formula, space group, system, functional, result
wurtzite GaN, P63mc, "Cd on Ga's site next to P on N's site, charge 0, spin 1/2, about Cs symmetry, nucleus: Ga with 4 N at 1.93 to 1.95 Å, 4.91 Å from the atom with the most spin, mean of 2 alike", DFT-HSE06, nuclear quadrupole coupling constant (NQCC) of gallium-69 -5.73 MHz; quadrupole asymmetry parameter 0.21; spin-up minus spin-down electron count in the atom's Voronoi cell 0.003 electrons; s-orbital spin population in the atom's PAW sphere 0.001 electrons; p-orbital spin population in the atom's PAW sphere 0.003 electrons; integrated d spin density inside the atomic PAW sphere 0.001 electrons
monoclinic gallium oxide, -, "cadmium substituting for gallium, charge 0, spin 1/2, on the Ga site with 6 O at a mean 2.00 Å, about C1 symmetry, nucleus: Ga with 6 O at 1.94 to 2.03 Å, 2.02 Å from the atom with the most spin", DFT-HSE06, nuclear quadrupole coupling constant (NQCC) of gallium-69 11.0 MHz; quadrupole asymmetry parameter 0.79; spin-up minus spin-down electron count in the atom's Voronoi cell -0.005 electrons; s-orbital spin population in the atom's PAW sphere -0.003 electrons; p-orbital spin population in the atom's PAW sphere -0.004 electrons